First-principles data

[r2SCAN] Pt3NiAl5 in #156, Pb at the Al position (site 4 of 5), 1 of 20 replaced: DOS within ~0.4 eV of EF = 0.501 states/eV per atom
[HSE06] FeNiSe4(010) in #14, d_slab = 11.6 Å (remark: doubtful: the run may have ended in a false, metastable or unconverged electronic or spin state): calculated VBM–CBM gap = 0.6 eV
[HSE06] V6Mo5In in #71: DOS within ~0.4 eV of EF = 0.588 states/eV per atom
[PET-OMAD-S (machine-learned potential)] Ga5Al2As7 in I-4m2, neutral As vacancy (site 1 of 4), 28-atom cell, from the pure elements: E_form = 2.6 eV
[PBEsol] Cu2SiSe4(101) in #121, d_slab = 9.5 Å: vacuum work function = 5.4 eV
[PBEsol+DMFT] IrCo6Ni5 in #71: largest screened d-shell local moment in the paramagnetic phase = 1.054 μ_B, largest equal-time local magnetic moment of any d shell = 1.694 μ_B, quasi-particle mass in units of the bare band mass = 2.591
[PBEsol] WNi2, (110) film, about 11 Å thick ({111} on the underlying cubic axes), with Pd for the outermost Ni: average nearest-neighbor distance ⟨dNN⟩ = 2.531 Å, thickness d from the bottommost to the topmost atom = 8.839 Å, shortest interatomic distance between a substituted site and the remainder of the film = 2.545 Å
[r2SCAN] Sc3Si5 in #1, neutral Si monovacancy (8-fold site), 32-atom supercell, Si-rich conditions: E_form = 0.8 eV